LAK on r2SCAN geometries run on a-InGaZnO4 model prepared by cooling at 270 K/ps, O atom (bonded to 2 Ga and 1 Zn; 3.63 Å from the defect) at an O vacancy holding one H (charge -1; as H on metal; the missing O was bonded to 2 In, 1 Ga and 1 Zn; nearest metals In at 1.9 Å, Ga at 1.9 Å, Zn at 2.0 Å, In at 2.7 Å and Ga at 3.6 Å) (remark: such values missed their lab check; a learned potential made the glass; it may ionize in a larger cell; metals trap two of the electrons, and in HSE06 such forms are almost never as stable as charge +1) finished: quadrupole coupling C_Q of ¹⁷O = 4.52 MHz